DFT results

NaO4I (C2/c)
functional: r2SCAN
lattice constant a: 7.496 Å
lattice constant b: 11.76 Å
lattice constant c: 5.302 Å
density: 4.296 g/cm³
mean distance to the nearest neighbour: 1.899 Å
β of the conventional cell: 135.0 °
lab value: NaO4I (H0_4, tetragonal, I41/a): density = 4.174 g/cm³

hcp Al (P6_3/mmc), substitutional mercury impurity, 1 in 48
functional: r2SCAN
lattice constant a: 2.815 Å
lattice constant c: 4.711 Å
mean distance from the doped site to its 12 nearest neighbours: 2.890 Å
change in volume per atom: 0.970 %

HgGe2S2 (R-3m), selenium substitutional on sulfur, 1 in 14
functional: r2SCAN
lattice constant a: 3.610 Å
mean distance from the doped site to its 3 nearest neighbours: 2.540 Å
change in volume per atom: 0.746 %

TiN3Cl3 (P-1), oxygen substitutional on chlorine (site 3 of 3), 16.7% O
functional: r²SCAN+D3(BJ)
lattice constant a: 5.765 Å
mean distance from the doped site to its nearest neighbour: 1.782 Å
change in volume per atom: -4.057 %

ZnGa2SiAs4 (I-42m), cadmium substitutional on gallium, 1 in 10
functional: r2SCAN
lattice constant a: 5.657 Å
lattice constant c: 11.16 Å
mean distance from the doped site to its 4 nearest neighbours: 2.584 Å
change in volume per atom: 0.992 %

wurtz-stannite MgCu2SiS4, tellurium substitutional on magnesium, 1 in 4
functional: HSE06
lattice constant a: 7.826 Å
lattice constant b: 6.380 Å
lattice constant c: 6.234 Å
mean distance from the doped site to its 4 nearest neighbours: 2.761 Å
change in volume per atom: 2.536 %

Ga4Al2P3Sb3 (Pm), zinc substitutional on gallium (next to 1 P and 3 Sb), 1 in 8
functional: r2SCAN
lattice constant a: 7.110 Å
lattice constant b: 4.043 Å
lattice constant c: 10.16 Å
mean distance from the doped site to its 4 nearest neighbours: 2.514 Å
change in volume per atom: -0.793 %

tetragonal Pt3Al (P4/mbm), arsenic substitutional on aluminum, 1 in 8
functional: r2SCAN
lattice constant a: 5.490 Å
lattice constant c: 7.886 Å
mean distance from the doped site to its 10 nearest neighbours: 2.709 Å
change in volume per atom: 0.736 %

MAX-phase V2GaC, iron substitutional on gallium, 1 in 8
functional: r2SCAN
lattice constant a: 2.908 Å
lattice constant c: 12.82 Å
mean distance from the doped site to its 12 nearest neighbours: 2.800 Å
change in volume per atom: -0.318 %

La3Pt3Bi4 (I-43d), hafnium substitutional on lanthanum, 8.33% Hf
functional: PBEsol
lattice constant a: 10.06 Å
mean distance from the doped site to its 12 nearest neighbours: 3.239 Å
change in volume per atom: -1.165 %

Al3P2As (P3m1), silicon substitutional on arsenic, 1 in 4
functional: r2SCAN
lattice constant a: 3.901 Å
lattice constant c: 9.688 Å
mean distance from the doped site to its 4 nearest neighbours: 2.437 Å
change in volume per atom: 0.154 %

Sc8Si3Te4Se (R-3m), tungsten substitutional on scandium (next to 3 Si and 3 Te), 1 in 16
functional: r2SCAN
lattice constant a: 7.939 Å
lattice constant c: 19.96 Å
mean distance from the doped site to its 6 nearest neighbours: 2.767 Å
change in volume per atom: -1.539 %